1. amorphous Ga-Zn oxide (Ga:Zn = 1:1), Ga atom (bonded to 4 O; 3.77 Å from the defect) at an O vacancy (charge 0; the missing O was bonded to 2 Ga and 1 Zn; nearest metals Ga at 1.5 Å, Ga at 1.7 Å, Zn at 2.5 Å, Ga at 3.5 Å and Ga at 3.8 Å): HSE06 on r²SCAN geometries (remark: such values missed their lab check; a learned potential made the glass) quadrupole coupling C_Q of ⁷¹Ga 15.7 MHz
2. amorphous gallium zinc oxide with an atomic Ga:Zn ratio of 5:1, Ga atom (bonded to 4 O at 1.82 to 1.88 Å) (the lower in coupling of 2 such), quenched, defect-free, sample ID 5: r²SCAN with semicore states (remark: such values missed their lab check; a learned potential made the glass) quadrupole coupling C_Q of ⁷¹Ga -9.8 MHz
3. amorphous gallium zinc oxide with an atomic Ga:Zn ratio of 2:1, Ga atom (bonded to 4 O; 3.72 Å from the defect) at an O vacancy (charge +2; the missing O was bonded to 3 Ga and 1 Zn; nearest metals Ga at 2.4 Å, Ga at 2.4 Å, Ga at 2.5 Å, Zn at 2.7 Å and Zn at 3.0 Å): HSE06 on r²SCAN geometries (remark: such values missed their lab check; a learned potential made the glass; includes a lasting rearrangement of the glass) quadrupole coupling C_Q of ⁷¹Ga -20.0 MHz
4. In-Ga-Zn oxide (amorphous, 1:4:1 metal atomic ratio), Ga atom (bonded to 4 O; 3.48 Å from the defect) at interstitial H (charge +1; as a hydroxyl; nearest metals Ga at 2.4 Å, Zn at 2.5 Å, Ga at 3.1 Å, Ga at 3.2 Å and Ga at 3.3 Å): r²SCAN (remark: such values missed their lab check; a learned potential made the glass; includes a lasting rearrangement of the glass) quadrupole coupling C_Q of ⁷¹Ga 22.3 MHz, field-gradient asymmetry η 0.59
5. In-Ga-Zn oxide (amorphous, 2:3:1 metal atomic ratio), Ga atom (bonded to 4 O at 1.86 to 1.91 Å), quenched, defect-free, sample ID 8: LAK on r²SCAN geometries (remark: such values missed their lab check; a learned potential made the glass) quadrupole coupling C_Q of ⁷¹Ga -11.3 MHz
6. amorphous Ga2O3, Ga atom (bonded to 4 O; to 5 O without the defect; 2.37 Å from the defect) at an O vacancy (charge +2; the missing O was bonded to 4 Ga; nearest metals Ga at 2.1 Å, Ga at 2.1 Å, Ga at 2.3 Å, Ga at 2.4 Å and Ga at 3.1 Å): r²SCAN (remark: such values missed their lab check; a learned potential made the glass) quadrupole coupling C_Q of ⁷¹Ga -11.2 MHz, field-gradient asymmetry η 0.25
7. amorphous indium gallium oxide with an atomic In:Ga ratio of 1:5, Ga atom (bonded to 4 O; 2.73 Å from the defect) at an O vacancy holding one H (charge +1; as H on metal; the missing O was bonded to 1 In and 2 Ga; nearest metals Ga at 1.6 Å, In at 2.3 Å, Ga at 2.7 Å, Ga at 2.9 Å and Ga at 3.2 Å): r²SCAN (remark: such values missed their lab check; a learned potential made the glass; includes a lasting rearrangement of the glass) quadrupole coupling C_Q of ⁷¹Ga 16.7 MHz, field-gradient asymmetry η 0.42
8. amorphous indium gallium oxide with an atomic In:Ga ratio of 1:1, Ga atom (bonded to 5 O; 2.78 Å from the defect) at interstitial H (charge +1; as a hydroxyl; nearest metals Ga at 2.5 Å, In at 2.7 Å, In at 2.7 Å, Ga at 2.8 Å and In at 3.1 Å): HSE06 on r²SCAN geometries (remark: such values missed their lab check; a learned potential made the glass) quadrupole coupling C_Q of ⁷¹Ga -21.4 MHz
9. a-InGaZnO4 (cooling rate 3 K/ps), Ga atom (bonded to 6 O; 3.79 Å from the defect) at interstitial H (charge +1; as a hydroxyl; nearest metals In at 2.6 Å, In at 2.6 Å, In at 2.6 Å, Zn at 2.7 Å and Zn at 3.0 Å): LAK on r²SCAN geometries (remark: such values missed their lab check; a learned potential made the glass) quadrupole coupling C_Q of ⁷¹Ga 15.4 MHz
10. amorphous In-Ga oxide (In:Ga = 1:2), Ga atom (bonded to 4 O; 3.52 Å from the defect) at an O vacancy (charge 0; the missing O was bonded to 2 In and 1 Ga; nearest metals In at 1.6 Å, Ga at 1.8 Å, In at 2.7 Å, Ga at 3.0 Å and Ga at 3.3 Å): LAK on r²SCAN geometries (remark: such values missed their lab check; a learned potential made the glass) quadrupole coupling C_Q of ⁷¹Ga 15.6 MHz
11. amorphous Ga-Zn oxide (Ga:Zn = 1:2), Ga atom (with a share of the trapped electrons; neighbours O at 1.86, 1.93 and 2.00 Å; nearest metal Zn at 2.60 Å; 1.72 Å from the defect) at an O vacancy (charge 0; the missing O was bonded to 1 Ga and 3 Zn; nearest metals Zn at 1.5 Å, Ga at 1.7 Å, Zn at 2.2 Å, Zn at 2.2 Å and Zn at 3.3 Å): LAK on r²SCAN geometries (remark: such values missed their lab check; a learned potential made the glass) quadrupole coupling C_Q of ⁷¹Ga 23.3 MHz, field-gradient asymmetry η 0.41
12. amorphous indium gallium oxide with an atomic In:Ga ratio of 2:1, Ga atom (bonded to 5 O; 3.96 Å from the defect) (the higher in coupling of 2 such) at an O vacancy (charge +2; the missing O was bonded to 4 In; nearest metals In at 2.2 Å, In at 2.4 Å, In at 2.6 Å, In at 2.7 Å and In at 3.5 Å): LAK on r²SCAN geometries (remark: such values missed their lab check; a learned potential made the glass) quadrupole coupling C_Q of ⁷¹Ga -17.8 MHz